First-principles data

We ran WC on Cd substituting for Ca in CaPtF6 in R-3 (1 in 4) and found that its ΔE_sub is 5.71 eV.